Computed values

amorphous SiO2 with 1.4 × 10¹⁴ free OH groups/cm², etch step (*O)SiF3 + HF(g) + NH3(g) → *OH + NH3(g) + SiF4(g) (HF breaking the last Si-O back bond, with NH3 as the proton's relay; once the site has reacted with 2 HF), initial coordination shell of the reacting Si: 3 F at 1.56, 1.57 and 1.58 Å plus 1 O at 1.59 Å, scissile bond 1.59 Å, supercell area 1.45 nm²
functional: RPBE//r²SCAN+rVV10
remark: r2SCAN+rVV10 missed its lab check on barriers; a barrierless path may exist; a higher saddle may lie on the way; one patch of a glass that a learned potential made; one site of one small amorphous model; the saddle covers only a later part of the step; the surface is metastable, as it has a lower form
forward barrier from the starting geometry of the path: 0.35 eV
E_TS (relative to separated reactants): -0.40 eV
max(E_later − E_earlier) over all pairs of states on the reaction pathway, desorption included: 0.40 eV

RuAl(110) surface carrying 4.0 Cl atoms per nm² on its terrace, etch step *RuCl2 + *Cl → RuCl3(g) (the Ru is an adatom, and takes Cl from the terrace), 1.00 nm² supercell
functional: rev-vdW-DF2//r²SCAN+rVV10
remark: not checked against measurements; its electronic state is in doubt; r2SCAN+rVV10's magnetism here may be an artefact; the open-shell product is less sure
largest cumulative energy rise from any state to a later one on the reaction and desorption pathway: 5.22 eV

(001)Si/Si4O5N2 structure, N atom (bonded to 3 Si at 1.70 to 1.72 Å; 4.7 Å from the defect's centre; 3.7 Å into the amorphous Si4O5N2 from the other interface) at interstitial H (charge -1; 4.2 Å into the amorphous Si4O5N2 from the interface) in a stack
functional: HSE06 ΔSCF
remark: atoms' shifts narrowly missed their lab check; one small model of the interface
N 1s core-level shift relative to the same atom in the defect-free structure: -0.35 eV

HfO2(-111) (monoclinic, clean surface), C atom (in C9H17N2Zr; bonded to H, 2 C and Zr; one of 5 alike) of the adsorbed product of the step ZrCp(NMe2)3 → Zr(C5H5)(NMe2)2* + NMe2*, at a coverage of 0.76/nm²
functional: r²SCAN on r²SCAN+rVV10 geometries
remark: the product may have lower forms
Bader charge on C in the ground state: -0.15 e
q_Bader(C) with the core hole (hole charge included): -1.28 e
core-hole-induced increase in the adsorbate's Bader electron count (overestimates CT): 0.20
range (max − min) of C 1s shifts over like atoms in the initial-state approximation: 0.24 eV

the aqueous cleavage of the Ge-Ge bond of GeH2(GeH3)-GeH3 (a cluster model of germanium) by water, 1 further explicit water, in pure water, direct path with no adduct
functional: ωB97M-V/C-PCM//B3LYP-D4
remark: this method missed its lab check
G_rel of the reactant complex (RC) at 25 °C, with the infinitely separated reactants set to zero: 32.5 kJ mol⁻¹
Gibbs free energy of the TS relative to separated reactants, Ge-O formation with Ge-Ge cleavage and H transfer, at 25 °C: 192.0 kJ mol⁻¹
Gibbs energy ΔG of the post-reactive complex relative to the reactants at infinite separation (25 °C): 48.4 kJ mol⁻¹

diffusion of the pair of substitutional S and a vacancy on Ru sites along the coincidence interface of RuAl(110) with Ti(0001), near-coincidence match 10:18, rotated through 5.3°, Ti layer strained in plane by -2.2% and -4.2%
functional: r2SCAN meta-GGA
remark: this method missed its lab check; an idealized interface; metastable, as the host can rebuild around the defect; the defect's lowest form includes an antisite, and might come apart
segregation energy of the defect from the RuAl lattice interior (negative = trapped at the boundary): -1.06 eV

sapphire (Al2O3), La_Al–La_Al, charge -1, spin 1/2, about C1 symmetry, nucleus: O with 3 Al at 1.79 to 1.98 Å and 1 La at 2.20 Å, 2.2 Å from the atom with the most spin
functional: HSE06 hybrid DFT
p-orbital spin population in the atom's PAW sphere: 0.024 electrons

plasma-free ALD of W onto W(110) from (η5-C5H5)2WH2 and H2O, dosed in that order, doses: 10 Pa for 2 s then 100 Pa for 10 s, with 5 s purges
functional: a mean-field microkinetic model on optB88-vdW//rev-vdW-DF2 (worse than guessing on published processes)
remark: this model missed its lab check; the precursor already loosens a ligand as it lands; the model has no sink for the precursor's carbon, so any that stays limits growth; saturation is unsure, as dense layers rebuild the surface; self-limited growth, with solid WC favoured; the cycles swing, perhaps falsely, and their mean is taken
net W growth per cycle at 400 °C: 0.27 atoms/nm²

rock salt AlN with Li on 12.5% of the cation sites and Si on 25% of the cation sites, stress-free, one quasi-random Al30Si12Li6N48 cell
functional: HSE06 on r²SCAN+rVV10 geometries
remark: the same calculation in r2SCAN+rVV10 missed its lab check
energy relative to the wurtzite phase: 331.2 meV per formula unit

an O vacancy near the interface of HfSiO4 on Si(001), 7.1 Å into the amorphous HfSiO4 from interface 1, the upper (001) face of Si against HfSiO4, at a site bonded to 2 Hf + 1 Si
functional: HSE06 hybrid DFT
remark: one site in one model; one charge is only metastable; a nearby site is lower; a lower state of another sort isn't counted; not converged with the cell's size; a lower structure may be missing; this method missed its lab check
E_t − E_v (+2/+1), Si: 1.90 eV
energy from the +2/+1 defect level up to the conduction band minimum of silicon: -0.77 eV
E_t − E_v (+2/+1), a-HfSiO4: 4.83 eV
separation between the amorphous HfSiO4 conduction-band edge and the +2/+1 trap level, E_C − E_t: 1.06 eV

adsorbate-free Si(001)-(2x1), band of the bend of SiH bonded to three Si (2 modes per cell) at the reacting site after the step SiH2Cl2(g) → SiHCl2* + H* (at the two atoms of one dimer (bare Si and bare Si)), 2.4 nm² surface cell
functional: rev-vdW-DF2
remark: not checked against measurements; the product may have lower forms
IR intensity per cell with the field normal to the surface: 0.6 km/mol

amorphous oxide with a metal composition of In:Ga:Zn = 1:4:1, O atom (bonded to 2 Ga and 1 Zn at 1.83 to 1.93 Å), pristine, quenched model 6
functional: LAK on r²SCAN geometries
remark: such values missed their lab check; a learned potential made the glass
C_Q(¹⁷O): 5.44 MHz

amorphous In-Ga oxide (In:Ga = 3:1), O atom (bonded to 3 In and 1 Ga; 3.17 Å from the defect) at an O vacancy (charge +2; the missing O was bonded to 3 In; nearest metals In at 2.5 Å, In at 2.6 Å, In at 2.9 Å, Ga at 3.1 Å and In at 3.2 Å)
functional: HSE06 on r²SCAN geometries
remark: such values missed their lab check; a learned potential made the glass; includes a lasting rearrangement of the glass
C_Q(¹⁷O): 2.37 MHz

orthorhombic P (space group No. 64), black phosphorus structure, a < c < b, uniaxial tension along [100], other stresses relaxed
functional: r²SCAN+rVV10
transverse strain perpendicular to the loading direction and to [010] at 15% tensile strain: -12.3 %
transverse strain perpendicular to the loading direction and to [010] at 17.5% tensile strain: -13.5 %
transverse strain perpendicular to the loading direction and to [010] at 20% tensile strain: -14.5 %

NbBr5(ads) → NbBr4(ads) + Br(ads) on Si-terminated NbSi2(10-12) at an Br precoverage of 6.5 nm⁻², supercell area of 1.53 nm²
functional: rev-vdW-DF2
remark: this method missed its lab check on clean surfaces' barriers; the surface itself rearranges; the barrier may be far too high, as the top wasn't joined to the reactant; any barrier to entering the layer is left out; no saddle, as the path falls straight to the products
barrier along the proposed path, relative to the gas-phase reactant: -0.06 eV

transition state of the gas-phase abstraction Ru(cymene)(chd) + CH3 → Ru(cyclo[CH2CHCHCHCHCH])(cymene) + CH4, doublet path; chd: 1,3-cyclohexadiene, cymene: p-cymene
functional: ωB97X-D3(BJ)
imaginary frequency magnitude: 1554 cm^-1
net Hirshfeld charge on the first reactant moiety: 0.05 e
net spin population (α − β) on the first reactant moiety: 0.46